Computed values

When hexagonal Al3PAs2 (#186) is calculated with GFN1-xTB (tight binding), the C44 is 24.82 GPa, the ν_VRH is 0.302, the hardness (Vickers, empirical estimate) is 4.682 GPa, the longitudinal sound speed in the polycrystalline material is 5.701 km s⁻¹, the polycrystalline transverse sound velocity is 3.034 km s⁻¹ and the θ_D from the mean sound velocity is 362.9 K.